amorphous Si3N4 slab terminated by NH2 (4.3 nm⁻²) and NH (4.3 nm⁻²), surface N atom (bonded to 2 H and Si, and to Ti of the adsorbate; donating 2 H bonds to N; 0.8 Å below the adsorbate-free surface's top heavy atom) beside intact adsorbed Ti(NMe2)4, at a coverage of 0.86/nm² | r2SCAN ΔSCF on r2SCAN+rVV10 geometries (remark: its lab check passed, but had no case like this; one small patch, and a learned potential made the glass; the surface is metastable, as it has a lower form; partly dissociated, with a bond stretched by over 18%; a bond of the surface opens) | N 1s XPS binding energy referred to the vacuum level of the surface before adsorption and calibrated to a single measured peak 402.43 eV | XPS chemical shift of N 1s from the substrate component 1.41 eV | initial-state term of ΔEB(N 1s) relative to the substrate line 1.04 eV | final-state contribution to the N 1s core-level shift relative to the substrate peak 0.37 eV